Calculated properties

Q: What does PBEsol give for B2 MgAu (110) (6.9 Å slab)?
A: The mean nearest-neighbour (NN) spacing is 2.785 Å, the z_max − z_min of the slab's atomic positions is 4.703 Å and the shortest interatomic distance is 2.743 Å.

Q: What does r²SCAN+rVV10 give for In substituting for W (site 1 of 2) in NbW2MoS8 in P3m1 (1 in 6) (remark: doubtful: it includes the strain energy of another functional's geometry)?
A: The substitution energy is 4.45 eV.

Task: estimate the PBEsol+D3 result for the (100) surface of MgZn4S5 in I-4 (12.8 Å film).
Answer: electron affinity (EA) 4.19 eV

Q: What does PBEsol give for the (11-20) surface of CrFeTe2 in P-3m1 (4.0 Å film)?
A: The computed energy gap is 0.00 eV.

Task: estimate the optB86b-vdW result for CaCu5-type LaCu5.
Answer: formation enthalpy -0.15 eV atom⁻¹
Experimentally, LaCu5 (P6/mmm) has a formation enthalpy of -75.7 kJ/mol (298 K).

Task: estimate the PET-OMat-S (machine-learned potential) result for WGeSi (001) in Cmcm, #63 (6.9 Å slab).
Answer: surface energy per unit area 1.70 J m⁻²

Task: estimate the PBE result for a neutral N-site vacancy (site 4 of 4) in ordered AlTa0.5Nb0.5N2O in P1, #1 (30-atom simulation cell).
Answer: total spin magnetic moment of the cell 1 μ_B

Q: What does GFN1-xTB (tight binding) give for AgCu5I6 in Pm, #6?
A: The polycrystalline shear modulus in the Voigt-Reuss-Hill approximation is 15.38 GPa and the Hill-averaged Young's modulus is 41.96 GPa.

Task: estimate the PBE+D3 result for Cs2RbI3 (110) in I4/mmm, #139 (15.1 Å slab) (remark: doubtful: it includes the strain energy of another functional's geometry).
Answer: surface energy per unit area 0.14 J m⁻²

Q: What does SevenNet-l3i5 (machine-learned potential) give for InSbTe3 in R3m, #160 (remark: doubtful: it includes the strain energy of another functional's geometry)?
A: The formation enthalpy is -0.19 eV atom⁻¹.

Task: estimate the r2SCAN result for MgTaNbO6 (001) in P-421m, #113 (9.2 Å slab).
Answer: surface energy per unit area 2.15 J m⁻²

Q: What does PBE+D3(BJ) give for a two-dimensional structure of rhombohedral WS2 (N = 2 layers)?
A: The me* is 0.64 m_e.

Q: What does LDA give for CoNiB2 (010) in Amm2, #38 (5.8 Å slab)?
A: The N(E) within ~0.2 eV of EF is 0.695 states/eV per atom.

Q: What does HSE06@PBE give for MgZn2Se3 in Imm2, #44?
A: The computed energy gap is 2.68 eV.

Q: What does LDA give for a neutral Sb vacancy in Ga2Al2P3Sb in R3m (32-atom cell, from the pure elements) (remark: doubtful)?
A: The formation energy E_f is 1.92 eV.

Q: What does PBEsol give for PtNiAl2 (100) in Pmn21, #31 (6.2 Å slab)?
A: The mean nearest-neighbour (NN) spacing is 2.448 Å, the z_max − z_min of the slab's atomic positions is 4.131 Å and the shortest interatomic distance is 2.398 Å.

Task: estimate the PBEsol result for the (110) surface of NbNiSi in F-43m (6.0 Å film).
Answer: electron work function 4.59 eV

Q: What does rev-vdW-DF2 give for Lu3Sc2N5 in R-3m?
A: The formation enthalpy is -2.11 eV atom⁻¹.

Q: What does PBEsol give for a neutral As-site vacancy (site 4 of 4) in Al3BAs4 in R3m, #160 (32-atom simulation cell)?
A: The average outward relaxation of the first-neighbor shell around the defect is -0.227 Å and the largest host-atom relaxation distance is 0.273 Å.

Task: estimate the PBE result for 2H-ZnS (10-10) (13.1 Å slab).
Answer: computed energy gap 2.31 eV
In experiments on bulk ZnS (2H, P63mc), the band gap is 3.91 eV (2 K, gap at Gamma).

Q: What does r²SCAN+D3(BJ)-ATM+SOC give for a neutral S-site vacancy (site 1 of 3) in ordered ZrS1.5Te0.5 in P3m1, #156 (24-site supercell, all Δμ = 0 relative to the elemental phases) (remark: doubtful: it includes the strain energy of another functional's geometry)?
A: The formation energy E_f is 2.14 eV.

Q: What does PET-OMat-S (machine-learned potential) give for ordered Cd0.5Zn0.5Se0.5Te0.5 (11-20) in R3m, #160 (6.4 Å slab)?
A: The surface energy per unit area is 0.26 J m⁻².

Task: estimate the PBEsol result for L21 Ni2MnSn (110) (8.4 Å slab).
Answer: mean nearest-neighbour (NN) spacing 2.504 Å, z_max − z_min of the slab's atomic positions 6.907 Å and shortest interatomic distance 2.456 Å

Task: estimate the r2SCAN result for Bi4Se3SI4 in Pm, #6.
Answer: average volume per atom 34.6 Å3/atom